Simulation summary

ordered Ge$_{0.25}$Si$_{0.75}$ in #160, -2.4% uniaxial strain along [0001]; GFN1-xTB (tight binding); theoretical VBM–CBM gap: 0.2 eV
As$_4$OSe in #7, at 1 GPa; rev-vdW-DF2; theoretical VBM–CBM gap: 0.0 eV
cubic strontium titanate, started as Pm-3m; DFT-r2SCAN; theoretical VBM–CBM gap: 2.4 eV [measured: band gap = 3.3 eV (perovskite)]
ordered Mg$_{0.25}$Cd$_{0.25}$Zn$_{0.5}$O in #156, P3m1 order with 40% unlike pairs; DFT-PBEsol; theoretical VBM–CBM gap: 0.4 eV
BeCGeTe in #160, on the lattice of BeSnCTe; rev-vdW-DF2; theoretical VBM–CBM gap: 0.0 eV
C40 chromium disilicide, -1.2% uniaxial strain along [0001]; rSCAN; theoretical VBM–CBM gap: 0.5 eV [measured: unstrained CrSi2 (P6222): band gap = 0.34 eV (300 K, bulk sample)]
GaInO$_3$ in #194; GW (G₀W₀@PBEsol); theoretical VBM–CBM gap: 2.5 eV [measured: GaInO3 (β-Ga2O3 type, C2/m): band gap = 3.3 eV (approximate)]
Al$_2$AsInP$_2$ in #8; GW (G₀W₀@PBE); theoretical VBM–CBM gap: 2.1 eV